crystal; symmetry; theory; remark; result
monoclinic GaAl₃As₂PSb; Pm, No. 6; HISS; -; "hole mass (harmonic mean over directions) 0.257 m_e; shear modulus (Hill average) 46.23 GPa; Young's modulus (Hill average) 115.4 GPa; highest zone-centre vibration of the computed cell 423.9 cm⁻¹; energy of mixing from GaAl3As3Sb and GaAl3P3Sb in the Amm2 structure 1.222 meV/atom; Poisson's ratio (Hill average) 0.248"
trigonal AlSiO₃; P3̄1m, No. 162; PBEsol; -; "hole mass (harmonic mean over directions) 0.815 m_e; shear modulus (Hill average) 89.01 GPa; Young's modulus (Hill average) 224.5 GPa; elastic constant C11 358.0 GPa; elastic constant C12 95.82 GPa"
tetragonal CsBe₄As₃; P4/mmm, No. 123; mBJ; -; hole mass (harmonic mean over directions) 0.338 m_e
rhombohedral Li₂TlAsI₆; R3̄, No. 148; PBEsol; -; "hole mass (harmonic mean over directions) 0.400 m_e; shear modulus (Hill average) 7.99 GPa; Young's modulus (Hill average) 19.91 GPa; elastic constant C11 30.57 GPa; elastic constant C12 9.40 GPa"
monoclinic Al₂SSe₂; C2/m, No. 12; rMGGAC; -; hole mass (harmonic mean over directions) 1.091 m_e
monoclinic Na₃ScP₂O₈; C2/m, No. 12; PBEsol; -; "hole mass (harmonic mean over directions) 2.940 m_e; shear modulus (Hill average) 40.50 GPa; Young's modulus (Hill average) 102.8 GPa; Poisson's ratio (Hill average) 0.270; longitudinal speed of sound in a polycrystal 6.496 km/s"
YSc2In3N6; P3m1; PBEsol; -; "hole mass (harmonic mean over directions) 0.410 m_e; shear modulus (Hill average) 107.8 GPa; Young's modulus (Hill average) 271.2 GPa; elastic constant C11 358.4 GPa; elastic constant C12 112.0 GPa"
rhombohedral K₂PbSnCl₆; R3, No. 146; HLE17; -; hole mass (harmonic mean over directions) 0.774 m_e
hexagonal RbCsSc₂Te₄; P6̄m2, No. 187; PBEsol; -; "hole mass (harmonic mean over directions) 0.322 m_e; shear modulus (Hill average) 18.71 GPa; Young's modulus (Hill average) 47.02 GPa; elastic constant C11 53.05 GPa; elastic constant C12 20.39 GPa"
AgPbAlTe3; Cm; PBEsol+U; doubtful; hole mass (harmonic mean over directions) 0.689 m_e
tetragonal Na₂Mg₂PBi; P4mm, No. 99; r²SCAN; doubtful; hole mass (harmonic mean over directions) 0.429 m_e
rhombohedral Zn₂Sc₃InO₈; R3̄m, No. 166; LDA; doubtful; hole mass (harmonic mean over directions) 0.935 m_e
Bi2Br4ICl; Cm; r2SCAN+rVV10; doubtful; hole mass (harmonic mean over directions) 2.091 m_e
monoclinic SrYAgSe₃; C2/m, No. 12; r²SCAN; -; hole mass (harmonic mean over directions) 0.405 m_e
rhombohedral LaInS₂; R3̄m, No. 166; r²SCAN; -; hole mass (harmonic mean over directions) 0.393 m_e
tetragonal KCdPO₄; I4̄, No. 82; PBEsol; doubtful; hole mass (harmonic mean over directions) 6.098 m_e
monoclinic SrThBr₆; C2/m, No. 12; r2SCAN+D3(BJ); doubtful; hole mass (harmonic mean over directions) 2.455 m_e
orthorhombic Sc₂Al₃AgSe₈; Imm2, No. 44; r2SCAN+D3(BJ)-ATM; -; hole mass (harmonic mean over directions) 0.443 m_e
tetragonal BaLaO₂Cl; P4mm, No. 99; BLYP; -; hole mass (harmonic mean over directions) 3.304 m_e
tetragonal Li₆S₂Se; I4/mmm, No. 139; PBEsol; -; "hole mass (harmonic mean over directions) 0.694 m_e; shear modulus (Hill average) 31.13 GPa; Young's modulus (Hill average) 73.98 GPa; elastic constant C11 81.39 GPa; elastic constant C12 17.53 GPa"
monoclinic GeInF₅; C2/c, No. 15; r²SCAN; doubtful; hole mass (harmonic mean over directions) 2.900 m_e
HfSn2SiO8; Cmm2; LDA; -; hole mass (harmonic mean over directions) 1.681 m_e
MgCd3SeSTe2; Pm; HLE16; -; hole mass (harmonic mean over directions) 0.479 m_e
CaInAlS4; Cmcm; PBEsol; doubtful; hole mass (harmonic mean over directions) 1.334 m_e
K2ThSnS4; P2/m; WC; -; hole mass (harmonic mean over directions) 0.591 m_e
orthorhombic SnPb₄S₂Se₃; Imm2, No. 44; HSE06; doubtful; hole mass (harmonic mean over directions) 0.118 m_e
CsLaSe2; P-3m1; SCAN; -; hole mass (harmonic mean over directions) 0.705 m_e
trigonal NaFeO₆I; P312, No. 149; r²SCAN; -; "hole mass (harmonic mean over directions) 2.541 m_e; largest spin moment on one atom 1.732 μB"
Ba2SiS4; Ama2; LDA; -; hole mass (harmonic mean over directions) 1.219 m_e
LiTiRhSi; F-43m; PBEsol; doubtful; hole mass (harmonic mean over directions) 1.107 m_e
orthorhombic Sr₂Mg₂SiGe; Pmc2₁, No. 26; mBJ; -; hole mass (harmonic mean over directions) 0.292 m_e
rhombohedral RbSnSb; R3m, No. 160; mBJ; -; hole mass (harmonic mean over directions) 0.453 m_e